{"formula": "W2MoB", "sg": "Cmcm", "xc": "r2SCAN", "field gradient Vzz (B) [×10²¹ V/m²]": 0.39, "field gradient's asymmetry (B)": 0.22, "quadrupole coupling size (B) [MHz]": 0.385, "highest NQR line (B) [MHz]": 0.194}
{"formula": "C₄H₈O₂", "sg": "P-1, No. 2", "xc": "HSE06", "computed band gap [eV]": 7.0}
{"formula": "V5Co8", "sg": "R-3m", "xc": "r2SCAN", "plasma frequency [eV]": 1.83, "rms Fermi velocity [×10⁵ m/s]": 1.48, "resistivity times mean free path [×10⁻¹⁶ Ω m²]": 24.6, "lowest plasma frequency [eV]": 1.42, "highest plasma frequency [eV]": 2.01, "resistivity times mean free path along best axis [×10⁻¹⁶ Ω m²]": 20.3}
{"formula": "Heusler Rh2MnGe", "sg": "Fm-3m", "xc": "r2SCAN", "log moment slope with log volume": 0.18, "hydrostatic bulk modulus [GPa]": 208}